DFT results

compound; case; method; remark; result
(0001)-oriented wurtzite-phase ZnO, surface-hydroxylated to 5.6 bridging OH groups/nm²; "O atom (in C2H6InO; bonded to H and In, and to Zn of the surface) of the adsorbed product of the step O-InEt2* + H2O → O-InEt(OH)* + C2H6 (earlier: InEt3 binds at O-H and loses Et as C2H6), coverage 0.92 per nm²"; r2SCAN+rVV10; "the slab has an unscreened polarization field; the product may have lower forms"; "O–H bond length 0.96 Å; O–In bond length 2.13 Å; adsorbate–surface O–Zn bond length 2.00 Å; vertical distance above the highest heavy atom of the adsorbate-free surface 0.6 Å"
SnO2(110) (rutile), hydroxylated, with 4.7 terminal OH/nm² and 4.7 bridging OH/nm²; "surface O atom (bonded to H and Sn, and to In of the adsorbate; 0.1 Å above the adsorbate-free surface's top heavy atom; one of 2 alike) beside the adsorbed product of the step O-H* + O-InMe2* → (O)2InMe* + CH4 (earlier: InMe3 binds at O-H and loses Me as CH4), coverage 0.78 per nm²"; r2SCAN+rVV10; the product may have lower forms; "O–H bond length 0.97 Å; O–Sn bond length 2.06 Å; oxygen–indium bond distance to the adsorbate 2.23 Å"
hydroxylated α-Al2O3(0001) (15.3 bridging OH/nm²); "surface O atom (bonded to H and 2 Al, and to Ti of the adsorbate; level with the adsorbate-free surface's top heavy atom) beside the adsorbed product of the step O-H* + O-TiCl3* → (O)2TiCl2* + HCl (earlier: TiCl4 binds at O-H and loses Cl as HCl), coverage 0.73 per nm²"; r2SCAN+rVV10; the product may have lower forms; "O–H bond length 0.97 Å; d_min(O–Al) 1.87 Å; longest O-Al bond distance 2.07 Å; oxygen–titanium bond distance to the adsorbate 2.10 Å"
uncovered (110) face of molybdenum; "O atom (bonded to H and P; one of 2 alike) of intact adsorbed BuPO3H2, coverage 0.65 per nm²"; r2SCAN+rVV10; -; "O–H bond length 1.00 Å; O–P bond length 1.56 Å; vertical distance above the highest heavy atom of the adsorbate-free surface 3.3 Å"